DFT results

According to rev-vdW-DF2, diffusion of the Ni self-interstitial along the coincidence interface of Pnma NiSi(010) with two sheets of graphene (lattice-matched at 4:21 surface cells with a 12.6° twist, mismatch strain of 2.4% and 1% taken up by graphene) (remark: the same calculation in r2SCAN missed its lab check; an idealized interface) has a defect segregation energy with respect to bulk NiSi (negative = bound) of -1.13 eV.
At the r2SCAN level, an interstitial Ti atom (Tiᵢ) in ordered Hf₀.₅Zr₀.₅O₂ in P1̄, triclinic (ordered alloy) (remark: this charge state isn't settled) shows a shortest Ti–O bond length, q = 0 of 2.03 Å.
According to ωB97X-D3(BJ), the gas-phase HfF₄ + SiH₄ silylation product complex before separation into Hf(SiH₃)F₃ and HF (spin multiplicity 1) has a H-F bond distance (bond that forms during the reaction) of 0.96 Å and a H-F Mayer bond order (bond formed by the reaction) of 0.84.
At the r2SCAN with HSE06 band edges + a polaron self-interaction correction level, substitutional Sr on the Zr site (Sr_Zr) in monoclinic ZrO₂ in P2₁/c, monoclinic (remark: a charge may not be stable; such peaks were too low in GaN) shows a peak emission energy E_em for electron capture at charge -1 (if radiative) of 2.63 eV.
According to r2SCAN+rVV10 on rescaled PBEsol geometries, the (223) surface plane of CoSi₂ (CaF₂ structure, non-reconstructed, cut off-axis from (111), complete Si–Co–Si sandwich atop each terrace, step-edge termination of minimum PBEsol energy midway between the Si-rich and Co-rich limits, fewest neighbors on Si (5), 1 more Si per edge repeat than bulk and terraces account for) (remark: not checked against measurements) has a vacuum work function of 5.10 eV.
According to transition-state theory on optB88-vdW//r2SCAN+rVV10 (no better than guessing on published processes), the initial uptake of MoCl5 after the inhibitor ethanol (100 Pa; a full layer wherever it stays) on bare Mo(110) surface versus an amorphous Si₃N₄ surface with 4.3 NH₂ per nm² and 4.3 NH per nm² (precursor supplied at 10 Pa) (remark: r2SCAN+rVV10 missed its lab check on sticking probabilities; first steps on ideal surfaces, not a film's selectivity; one patch of a glass that a learned potential made; the slab has a lower form; this approach missed its lab check on selectivity; uptake on Mo(110) is rough; uptake on Si3N4 is rough) has a log10[uptake rate on Mo(110) / uptake rate on Si₃N₄] at 250 °C of 0.0, a log10[uptake rate on Mo(110) / uptake rate on Si₃N₄] at 400 °C of 0.0 and a log10[uptake rate on Mo(110) / uptake rate on Si₃N₄] at 550 °C of 0.4.
At the HSE06 on r2SCAN+rVV10 geometries level, wurtzite GaN doped with 25% Yb on the cation sites (unstressed, one Ga₃₆Yb₁₂N₄₈ SQS, uniform polarity inversion across the flat-layer hexagonal state) (remark: not checked against measurements) shows an energy barrier for polarization reversal of 307.6 meV per formula unit.
According to harmonic transition-state theory on rev-vdW-DF2, the H-transfer step from adsorbed N(CH₃)₂ to the Mo(110) surface, N(CH₃)₂* → CH₃NCH₂* + H* (remark: this method missed its lab check on barriers) has a log10 of the forward rate coefficient in s⁻¹ at 200 °C of 7.1, a log10 of the forward rate coefficient in s⁻¹ at 300 °C of 8.1, a log10 of the forward rate coefficient in s⁻¹ at 400 °C of 8.8 and a log10 of the backward rate constant in site⁻¹ s⁻¹ at 300 °C and unit coverages of 0.2.
At the rev-vdW-DF2 level, HCHO* dissociation to HCO* + H* on F/Ir(111) with 13.6 F atoms/nm² (lateral cell area: 1.03 nm²) (remark: this method missed its lab check on clean surfaces' barriers; the clean surface's value is doubtful) shows a TS energy shift, covered minus clean surface, gas-referenced of -0.23 eV.
At the r2SCAN+rVV10 level, a freestanding (110)-oriented cubic fluorite CeO₂ (Fm-3m) film 8 cation layers thick (H₂O adsorbed on both faces, 4 per 42 Å² on each) (remark: the same calculation in HSE06 missed its lab check; sensitive to the arrangement of H; the k-mesh can miss a band edge) shows a mean bulk-based ionization potential (IP) of the top and bottom surfaces of 6.67 eV.
According to r2SCAN, an O atom (bonded to 1 In, 2 Ga and 1 Zn; 3.75 Å from the defect) at interstitial H (charge +1; as a hydroxyl; nearest metals Zn at 2.4 Å, Zn at 2.5 Å, Ga at 2.6 Å, Zn at 2.7 Å and In at 2.7 Å) in amorphous indium gallium zinc oxide with an atomic ratio of In:Ga:Zn = 1:3:2 (remark: such values missed their lab check; a learned potential made the glass) has a ¹⁷O quadrupole coupling constant (C_Q) of -1.63 MHz and a quadrupolar asymmetry of 0.10.
According to r2SCAN, a Zn atom (bonded to 4 O; 3.38 Å from the defect) at an O vacancy holding one H (charge -1; as H on metal; the missing O was bonded to 1 Ga and 2 Zn; nearest metals Zn at 1.6 Å, Zn at 1.7 Å, Zn at 2.1 Å, Zn at 2.2 Å and Zn at 3.3 Å) in amorphous indium gallium zinc oxide with an atomic ratio of In:Ga:Zn = 1:1:4 (remark: such values missed their lab check; a learned potential made the glass; it may ionize in a larger cell; metals trap two of the electrons, and in HSE06 such forms are almost never as stable as charge +1; includes a lasting rearrangement of the glass) has a ⁶⁷Zn quadrupolar coupling constant C_Q of 18.2 MHz and a quadrupolar asymmetry of 0.70.
At the r2SCAN+rVV10 level, bare m-WO₃(001) with adsorbed H₂O (undissociated, 0.92 molecules/nm²) shows a length of the shortest adsorbate-to-surface O-W bond of 2.29 Å, a closest H···O hydrogen-bonding contact from adsorbate O-H to the acceptor O of 1.93 Å and a largest change in O-H bond length on adsorption of 0.016 Å.
At the DD-PBE0 on HSE06 geometries level, substitutional As on the N site (As_N) in β-Si₃N₄ (charge +1, spin 1/2, on the N site with 3 Si at a mean 1.73 Å, about C3h symmetry, nucleus: N with 3 Si at 1.77 Å, 2.79 Å from the atom with the most spin, mean of 2 alike) (remark: this charge is never the stable one) shows a ¹⁴N Fermi contact hyperfine constant of 19.3 MHz, a dipolar hyperfine coupling T of ¹⁴N (A∥ = A_iso + 2T) of 6.05 MHz, a C_Q(¹⁴N) of -1.84 MHz and a local spin population from Voronoi analysis of 0.118 electrons.
At the HSE06 level, Cl_i in the Ru(0001)-electrode/amorphous SiO₂/Ru(0001)-electrode stack with 1.1 nm⁻² of excess O (1.9 Å from the terminating plane of the electrode at interface 1, density per area 10.5×10¹³ cm⁻²) (remark: one site in one model; run without spin; only its sign was checked against measurements) shows a ΔΦ_B,n (> 0 when the effective work function increases) of -0.02 eV.
According to ωB97M-V/SMD//B3LYP-D4, the aqueous cleavage of the Si-O bond of Si(CH(CH3)2)(OH)2-OSiH3 (a cluster model of a low-k film or a silane's monolayer) by water (helped by H3PO4) (3 further explicit waters, etchant at 1 mol/L, associative path) (remark: this method missed its lab check; in ωB97M-V/SMD it lies below a neighboring minimum, so is no barrier from that side) has a G_rel of transition state 2 (H transfer and Si–O bond rupture, 25 °C, zero at the isolated reactants) of 90.6 kJ mol⁻¹.
According to B2GP-PLYP-D3(BJ)//ωB97X-D3(BJ), dissociative ionization of gaseous CrCl₃ into CrCl₂ + Cl⁺ + 2 e⁻ by electron impact (remark: not checked against measurements) has a reaction threshold energy from thermochemistry at 0 K of 15.75 eV.
According to r2SCAN+rVV10, a free-standing (10-10) film of 8 cation layers cut from wurtzite (P63mc) ZnO (bare) (remark: not checked against measurements) has a layer-averaged bond length for cation layer 1 (layer 1 outermost, both faces averaged) of 1.923 Å, a layer-averaged bond length for cation layer 2 (layer 1 outermost, both faces averaged) of 1.969 Å, a layer-averaged bond length for cation layer 3 (layer 1 outermost, both faces averaged) of 1.969 Å and a layer-averaged bond length for cation layer 4 (layer 1 outermost, both faces averaged) of 1.970 Å.
According to transition-state theory on ωB97M(2)//PBE0-D3(BJ), the gas-phase reaction InMe2(O2CH) → InHMe2 + CO2 (remark: not checked against measurements) has a log10 k∞ (s⁻¹) at 200 °C of -3.7, a log10 k∞ (s⁻¹) at 300 °C of -0.7 and a log10 k∞ (s⁻¹) at 400 °C of 1.4.
According to CCSD(T)//ωB97X-D3(BJ), gaseous CHCl2I (name: dichloroiodomethane) (remark: not checked against measurements) has an EA_v of 0.15 eV and an adiabatic electron affinity (optimised anion fragmented but still loosely held together) of 1.50 eV.
According to LAK on r2SCAN geometries, an O atom (bonded to 2 In and 1 Ga; 2.64 Å from the defect) at interstitial H (charge +1; as a hydroxyl; nearest metals Zn at 2.4 Å, Zn at 2.5 Å, Ga at 2.6 Å, In at 2.7 Å and In at 2.8 Å) in amorphous indium gallium zinc oxide with an atomic ratio of In:Ga:Zn = 4:2:3 (remark: such values missed their lab check; a learned potential made the glass) has a ¹⁷O quadrupole coupling constant (C_Q) of 4.62 MHz.
According to RPBE//r2SCAN+rVV10, the reaction GeCl2(g) → GeCl2* (addition to dangling bonds; the Ge atom bridges the two sites) at the two atoms of the upper terrace's last dimer (bare Si and bare Si) on clean Si(001)-(2×1) surface with rebonded SB step edges (lateral cell area of 4.73 nm²) (remark: r2SCAN+rVV10 missed its lab check on barriers; a lower path may exist; other bonds change too; the steps were kept buckled, though a level form with spins is lower in some methods) has a transition-state energy relative to the separated reactants of -0.46 eV and a reverse barrier of 0.51 eV.
According to collision-limit rate theory on r2SCAN-D4//ωB97X-D3(BJ), the gas-phase protolysis Cu(acac)2 + CH3OH → Cu(CH3O)(acac) + Hacac (Hacac: acetylacetone (enol), acac: acetylacetonate) (remark: the same calculation in ωB97M-V missed its lab check on rates; no saddle was found, and the real rate may be far lower) has an upper-bound log₁₀[k_∞(100 °C)/(cm³ molec⁻¹ s⁻¹)] of -20.7, an upper-bound log₁₀[k_∞(200 °C)/(cm³ molec⁻¹ s⁻¹)] of -17.8, an upper-bound log₁₀[k_∞(300 °C)/(cm³ molec⁻¹ s⁻¹)] of -16.0 and an upper-bound log₁₀[k_∞(400 °C)/(cm³ molec⁻¹ s⁻¹)] of -14.6.
According to transition-state theory on ωB97M-V//PBE0-D3(BJ), the gas-phase reaction Ga(OtBu)3 + H2O → Ga(OH)(OtBu)2 + tBuOH (remark: not checked against measurements; the saddle lies below the separated products; the reactants first form a complex; the barrier from the reactants' complex may be much higher) has a log10 of the reaction frequency per molecule (s⁻¹) in 100 Pa of co-reactant at 200 °C of 6.0, a log10 of the reaction frequency per molecule (s⁻¹) in 100 Pa of co-reactant at 300 °C of 5.4 and a log10 of the reaction frequency per molecule (s⁻¹) in 100 Pa of co-reactant at 400 °C of 5.0.